Computed values

rev-vdW-DF2 predicts that the bond scission of adsorbed CH₂F₂ that gives CHF₂* and H* on iridium (211) (remark: not checked against measurements) has a ΔE of reaction with adsorbates at infinite separation of -0.87 eV. optB88-vdW//rev-vdW-DF2 gives the bond scission of adsorbed SiH₃F that gives SiH₃* and F* on molybdenum (111) (remark: not checked against measurements) a ΔE of reaction with adsorbates at infinite separation of -1.38 eV.